DFT results

[PBEsol] 6H-SiC (P63mc), +2.4% biaxial strain in the (11-20) plane: (11-20) out-of-plane strain = -0.701 %
[PBEsol] rhombohedral antimony (R-3m, no. 166), +1.5% biaxial strain in the (11-20) plane: (11-20) out-of-plane strain = -0.950 %